Simulation summary

Crystal; Space group; Functional; Formation energy [eV/atom]
Sc6Sn2As; P-62m; GGA-PBEsol; -0.76